Calculated properties

crystal, symmetry, case, theory, remark, ΔE_sub [eV]
CsI, Fm3̄m, "Br-on-I substitution, 1 in 16", DFT-PBE, doubtful: it includes the strain energy of another functional's geometry, -0.36